Computed values

Compound; Symmetry; System; Method; Remark; Isotropic ¹⁷O hyperfine coupling a [MHz]; Axial ¹⁷O hyperfine coupling b (A∥ = a + 2b) [MHz]
monoclinic HfO2; P21/c; Zr on Hf's site next to interstitial O, charge -1, spin 1/2, about C1 symmetry, nucleus: O with 2 O at 2.03 to 2.31 Å, 2 Hf at 2.10 to 2.18 Å and 1 Zr at 2.35 Å, part of the defect and with the most spin; r2SCAN on HSE06 geometries; "this charge is never the stable one; in a test radical the isotropic part was over 25% off the all-electron value"; -87.2; -93.0